First-principles data

Crystal; Symmetry; Theory; Atomic volume [Å³ per atom]
NbHfYO6; Pc, #7; DFT-r2SCAN; 11.9